crystal  symmetry  case  theory  result
NaSrPS4  P21/m  (012) surface  r2SCAN+rVV10  surface energy per unit area 0.31 J/m²
Y2Ni2In  P4/mbm  -  r2SCAN+rVV10  mean atomic volume 19.6 Å^3/atom
ZnTiNb2O8  P2  -  G0W0 with spin-orbit coupling  calculated E<sub>g</sub> 4.33 eV
MoBe3  R-3m  -  DFT (r2SCAN)  calculated E<sub>g</sub> 0.00 eV